ZnTe [F-43m], slip by 1/6[11-2] on (111), in the glide set, under 2% compressive biaxial strain in the plane by PBEsol on r²SCAN geometries (remark: not checked against measurements) => unstable stacking fault energy (relaxed only along the normal) 715 mJ/m², fault energy after the whole slip (relaxed only along the normal) 18.3 mJ/m²
gas-phase dissociative ionization e⁻ + InCl2(OMe) → InCl(OMe)⁺ + Cl + 2 e⁻ by CCSD(T)//ωB97X-D3(BJ) (remark: not checked against measurements) => thermochemical threshold energy at 0 K 11.49 eV